When the gas-phase reaction Y(OMe)3 + NH3 → Y(NH2)(OMe)2 + MeOH is calculated with CCSD(T)//ωB97M-V (remark: not checked against measurements; the saddle lies below the separated products; the reactants first form a complex; the barrier from the reactants' complex may be much higher), the one-step enthalpic barrier at 298 K, measured from the isolated reactants is -30.1 kJ mol⁻¹.
When the homogeneous gas-phase silylation step CuI + SiH4 → Cu(SiH3) + HI is calculated with PBE0-D3(BJ)//ωB97X-D3(BJ) (remark: not checked against measurements; the saddle lies below the separated products), the singlet TS enthalpy relative to isolated reactants (T = 298 K) is 62.9 kJ mol⁻¹.
When the gas-phase reaction Hf(CH3O)(MeCp)2(CH3) + HOSiH2OSiH2OH → Hf(OSiH2OSiH2OH)(CH3O)(MeCp)(CH3) + MeCpH (second reactant: a molecular model of a pair of neighbouring silanols; surface modeled: silica; MeCpH: 1-methylcyclopentadiene) is calculated with PBE0-D3(BJ)//ωB97X-D3(BJ) (remark: not checked against measurements; a proton relay through the neighboring OH wasn't searched, and can be far lower), the singlet TS enthalpy relative to isolated reactants (T = 298 K) is 18.0 kJ mol⁻¹.
We ran ωB97M-V//PBE0-D3(BJ) on the gas-phase reaction B(NEtMe)3 + HF → BF(NEtMe)2 + HNEtMe (remark: not checked against measurements; the barrier from the reactants' complex may be much higher) and found that its one-step enthalpic barrier at 298 K, measured from the isolated reactants is 40.1 kJ mol⁻¹, its apparent Gibbs free energy barrier of the single step at 298 K and 1 bar, relative to infinitely separated reactants is 84 kJ mol⁻¹, its apparent Gibbs free energy barrier of the single step at 500 K and 1 bar, relative to infinitely separated reactants is 114 kJ mol⁻¹ and its apparent Gibbs free energy barrier of the single step at 700 K and 1 bar, relative to infinitely separated reactants is 144 kJ mol⁻¹.
We ran r2SCAN-D4//ωB97X-D3(BJ) on the gas-phase insertion WF6 + SiH2 → W(SiH2F)F5 (remark: the same calculation in ωB97M-V missed its lab check on activation energies) and found that its singlet TS enthalpy relative to isolated reactants (T = 298 K) is -4.5 kJ mol⁻¹.
When the gas-phase reaction Te(SiMe3)2 + NH3 → Te(SiMe3)(NH2) + SiHMe3 is calculated with CCSD(T)//PBE0-D3(BJ) (remark: not checked against measurements; the barrier from the reactants' complex may be much higher), the one-step enthalpic barrier at 298 K, measured from the isolated reactants is 316.0 kJ mol⁻¹.
When the gas-phase reaction HfCl3(OEt) → HfHCl3 + MeCHO is calculated with CCSD(T)//PBE0-D3(BJ) (remark: not checked against measurements; the saddle lies below the separated products), the enthalpy of activation, ΔH‡, at T = 298 K for one step is 224.2 kJ mol⁻¹.
We ran PBE0-D3(BJ) on the gas-phase reaction In(nBu)Cl2 → InHCl2 + C4H8 (C4H8: 1-butene) (remark: not checked against measurements) and found that its enthalpy of activation, ΔH‡, at T = 298 K for one step is 185.3 kJ mol⁻¹ and its entropy change from reactants to transition state at 298 K and 1 bar, one step is -14 J/(mol K).
When the gas-phase reaction Al(dmap)3 + H2O → Al(OH)(dmap)2 + Hdmap (dmap: 1-dimethylamino-2-propoxo) is calculated with r2SCAN-D4//PBE0-D3(BJ) (remark: not checked against measurements; the barrier from the reactants' complex may be much higher), the one-step enthalpic barrier at 298 K, measured from the isolated reactants is 11.7 kJ mol⁻¹.
When SiHCl3 + HI → SiHCl2I + HCl (gas-phase protonolysis) is calculated with r2SCAN-D4//ωB97X-D3(BJ) (remark: the same calculation in ωB97M-V missed its lab check on activation energies), the singlet TS enthalpy relative to isolated reactants (T = 298 K) is 147.1 kJ mol⁻¹.
When the gas-phase protolysis MoO2I2 + HCOOH → MoO2(HCOO)I + HI is calculated with r2SCAN-D4//ωB97X-D3(BJ) (remark: the same calculation in ωB97M-V missed its lab check on activation energies), the singlet TS enthalpy relative to isolated reactants (T = 298 K) is 41.3 kJ mol⁻¹.
When the gas-phase reaction AlH2(NMe2) → AlH + HNMe2 is calculated with r2SCAN-D4//PBE0-D3(BJ) (remark: not checked against measurements; the program warned about an electronic state), the enthalpy of activation, ΔH‡, at T = 298 K for one step is 259.1 kJ mol⁻¹.
We ran PBE0-D3(BJ)//ωB97X-D3(BJ) on the ligand-exchange pathway from IrCl(CO)3 + Zn(C2H5)2 to Ir(C2H5)(CO)3 + Zn(C2H5)Cl in the gas phase (remark: not checked against measurements) and found that its singlet TS enthalpy relative to isolated reactants (T = 298 K) is -17.9 kJ mol⁻¹.
When the gas-phase reaction W(OEt)5 → WH(OEt)4 + MeCHO is calculated with ωB97M-V//PBE0-D3(BJ) (remark: not checked against measurements; the saddle lies below the separated products), the enthalpy of activation, ΔH‡, at T = 298 K for one step is 162.4 kJ mol⁻¹, the Gibbs free energy of activation at 298 K and 1 bar (one step) is 165 kJ mol⁻¹, the Gibbs free energy of activation at 500 K and 1 bar (one step) is 166 kJ mol⁻¹ and the Gibbs free energy of activation at 700 K and 1 bar (one step) is 166 kJ mol⁻¹.
When the gas-phase reaction SnCl3(OMe) → SnHCl3 + HCHO is calculated with ωB97M(2)//PBE0-D3(BJ) (remark: not checked against measurements), the enthalpy of activation, ΔH‡, at T = 298 K for one step is 234.1 kJ mol⁻¹.
When the gas-phase reaction Ta(OEt)5 + NH3 → Ta(NH2)(OEt)4 + EtOH is calculated with ωB97M(2)//PBE0-D3(BJ) (remark: not checked against measurements; the saddle lies below the separated products; the barrier from the reactants' complex may be much higher), the one-step enthalpic barrier at 298 K, measured from the isolated reactants is 12.9 kJ mol⁻¹.
We ran PBE0-D3(BJ) on the gas-phase reaction Ag(dmap) + H2O → Ag(OH) + Hdmap (dmap: 1-dimethylamino-2-propoxo) (remark: not checked against measurements; the saddle lies below the separated products; the reactants first form a complex; the barrier from the reactants' complex may be much higher) and found that its one-step enthalpic barrier at 298 K, measured from the isolated reactants is -64.3 kJ mol⁻¹ and its ΔS_act at 298 K, 1 bar (one step, reactants at infinite separation) is -160 J/(mol K).
We ran ωB97M-V//PBE0-D3(BJ) on the gas-phase reaction Pd(Me-amd)2 + H2O → Pd(OH)(Me-amd) + HMe-amd (Me-amd: N,N'-dimethylacetamidinato) (remark: not checked against measurements; the saddle lies below the separated products; the barrier from the reactants' complex may be much higher) and found that its one-step enthalpic barrier at 298 K, measured from the isolated reactants is 34.6 kJ mol⁻¹, its apparent Gibbs free energy barrier of the single step at 298 K and 1 bar, relative to infinitely separated reactants is 78 kJ mol⁻¹, its apparent Gibbs free energy barrier of the single step at 500 K and 1 bar, relative to infinitely separated reactants is 108 kJ mol⁻¹ and its apparent Gibbs free energy barrier of the single step at 700 K and 1 bar, relative to infinitely separated reactants is 136 kJ mol⁻¹.
When the gas-phase reaction BiH2(SH) → BiH + H2S is calculated with r2SCAN-D4//PBE0-D3(BJ) (remark: not checked against measurements; the products need a change of spin), the enthalpy of activation, ΔH‡, at T = 298 K for one step is 112.7 kJ mol⁻¹.
We ran ωB97M-V//ωB97X-D3(BJ) (ωB97X-V for some structures) on the gas-phase reaction Ru(C6H6) + Si(OH)(NH2)3 → RuH(OSi(NH2)3)(C6H6) (second reactant: a molecular model of a silanol on nitride; surface modeled: silicon nitride) (remark: not checked against measurements; another of the model's groups binds in the highest saddle, which may lie too low) and found that its Δ‡H at 298 K (triplet PES, referenced to separated reactants) is 10.7 kJ mol⁻¹.
When the gas-phase reaction CH3C(CH3)C(CH3)CH3 → dmbd + H2 (dmbd: 2,3-dimethylbutadiene) is calculated with r2SCAN+rVV10//PBE0-D3(BJ) (remark: the same calculation in ωB97M-V missed its lab check on main-group barriers), the ΔH‡ at 298 K for one step is 232.6 kJ mol⁻¹.
We ran r2SCAN-D4//PBE0-D3(BJ) on the gas-phase reaction Bi(NMe2)3 + NH3 → Bi(NH2)(NMe2)2 + HNMe2 (remark: not checked against measurements; the barrier from the reactants' complex may be much higher) and found that its one-step enthalpic barrier at 298 K, measured from the isolated reactants is 39.6 kJ mol⁻¹.
When the gas-phase ligand exchange Ru(C2H5)Cp(CO)2 + AlI3 → RuCpI(CO)2 + Al(C2H5)I2 is calculated with PW6B95-D3(BJ)//ωB97X-D3(BJ) (remark: not checked against measurements), the singlet TS enthalpy relative to isolated reactants (T = 298 K) is 7.9 kJ mol⁻¹.
When SiH2Cl2 + HN(CH3)2 → SiH2ClN(CH3)2 + HCl (gas-phase protonolysis) is calculated with PW6B95-D3(BJ)//ωB97X-D3(BJ) (remark: the same calculation in ωB97M-V missed its lab check on activation energies; the saddle lies below the separated products), the singlet TS enthalpy relative to isolated reactants (T = 298 K) is 8.9 kJ mol⁻¹.